Within r²SCAN, a sheet of Pb₂Ge₆S₃Se₅ is found to have an effective mass of electrons of 0.45 m0.